First-principles data

Calculations on Mn5HgSe3Te3 (P3m1) with SevenNet-l3i5 (machine-learned potential) yield a formation energy of -0.22 eV per atom.
Calculations on TaRu₆Al₅ (Cmmm) with r²SCAN yield a formation energy of -0.77 eV per atom.
Calculations on Y₃TaO₇ (Cmcm) with revTPSS (remark: doubtful: it includes the strain energy of another functional's geometry) yield a formation energy of -3.43 eV per atom.
With r²SCAN, we obtain for Zr₂NiSi₃ (Fmmm) a formation energy of -0.81 eV per atom.
With r²SCAN, we obtain for Rb₂MoBr₅I (I4mm) a formation energy of -1.40 eV per atom.
With GGA-PBEsol, we obtain for ScNi₂Ga (Cmcm) a formation energy of -0.54 eV per atom.
Calculations on C₁₆H₈Te₃ (P2₁2₁2₁) with HSE06+D3(BJ) (remark: doubtful: it includes the strain energy of another functional's geometry) yield a formation energy of 0.23 eV per atom.
With GGA-PBEsol, we obtain for GeGa₂S₄ (I-4m2) a formation energy of -0.38 eV per atom.